DFT results

Task: estimate the DFT-r2SCAN result for SnGe2O6 (space group C2) (-2.4% biaxial strain in the (001) plane) (remark: doubtful).
Answer: harmonic mean of the directional hole effective masses 6.375 mₑ

Task: estimate the PET-OMat-S (machine-learned potential) result for IrCoGeSi (space group P21) (+0.75% uniaxial strain along [100]).
Answer: E(ε) − E(0) 0.259 meV/atom and σ_uniaxial (tensile > 0) 0.870 GPa